r2SCAN predicts that Al segregated to a substitutional site at the Σ5 (310)[001] STGB in fcc Cu (GB area per Al atom 0.20 nm², pulled perpendicular to the GB at 0 K with Poisson contraction suppressed, GBs spaced 12 Å apart in a 40-site bicrystal of minimum transverse size 3.6 Å) (remark: not checked against measurements; too small to tell from the scatter between runs) has a relative change in ideal tensile strength, (σ<sub>max</sub> − σ<sub>max</sub>(clean GB))/σ<sub>max</sub>(clean GB) of 9.5 %.